{"formula": "gas-phase dissociative electron attachment e⁻ + SnMe2F2 → SnMe2F⁻ + F", "xc": "PBE0-D3(BJ)//ωB97X-D3(BJ)", "remark": "not checked against measurements", "thermodynamic threshold energy at 0 K [eV]": 3.03}
{"formula": "gas-phase ion-pair formation e⁻ + HfCl(OMe)2 → Hf(OMe)2⁺ + Cl⁻ + e⁻", "xc": "B2GP-PLYP-D3(BJ)//ωB97X-D3(BJ)", "remark": "not checked against measurements", "thermodynamic threshold energy at 0 K [eV]": 7.72}
{"formula": "the gas-phase dissociative ionization e⁻ + SiF2(NCO) → SiF(NCO)⁺ + F + 2 e⁻", "xc": "r²SCAN-D4//ωB97X-D3(BJ)", "remark": "not checked against measurements", "thermodynamic threshold energy at 0 K [eV]": 14.44}
{"formula": "gas-phase ion-pair formation e⁻ + AcOEt → OAc⁻ + C2H5⁺ + e⁻", "case": "parent molecule: ethyl acetate", "xc": "PBE0-D3(BJ)//ωB97X-D3(BJ)", "remark": "not checked against measurements", "thermodynamic threshold energy at 0 K [eV]": 8.71}
{"formula": "the gas-phase dissociative ionization e⁻ + IrF3Cl → IrF2Cl + F⁺ + 2 e⁻", "xc": "PBE0-D3(BJ)//ωB97X-D3(BJ)", "remark": "not checked against measurements", "thermodynamic threshold energy at 0 K [eV]": 20.91}
{"formula": "gas-phase dissociative electron attachment e⁻ + W(CO)4(CNMe) → W(CO)3(CNMe)⁻ + CO", "case": "CNMe: methyl isocyanide", "xc": "ωB97M-V//ωB97X-D3(BJ)", "remark": "not checked against measurements", "thermodynamic threshold energy at 0 K [eV]": 0.38}
{"formula": "reaction GeH3F(g) + e⁻ → GeH3(g) + F⁻(g)", "xc": "ωB97M-V//ωB97X-D3(BJ)", "remark": "not checked against measurements", "thermodynamic threshold energy at 0 K [eV]": 1.99}
{"formula": "reaction W(CO)2(PH3)(g) + e⁻ → W(CO)2⁻(g) + PH3⁺(g) + e⁻", "xc": "PBE0-D3(BJ)//ωB97X-D3(BJ)", "remark": "not checked against measurements", "thermodynamic threshold energy at 0 K [eV]": 10.20}